DFT results

crystal; case; theory; remark; core-level Pd 3d5/2 binding energy (from the Fermi level, calibrated to one measured line) [eV]; core-level Pd 3d5/2 binding-energy shift (relative to the substrate's own line) [eV]
uncovered (111) face of palladium; "surface Pd atom (bonded to 9 Pd, and to 2 C of the adsorbate; 0.3 Å above the adsorbate-free surface's top heavy atom) beside intact adsorbed Ru(EtCp)2, adsorbed at an areal density of 0.95/nm²"; PBEsol ΔSCF on r2SCAN+rVV10 geometries; "its lab check passed, but had no case like this; partly dissociated, with a bond stretched by over 18%"; 335.55; 0.46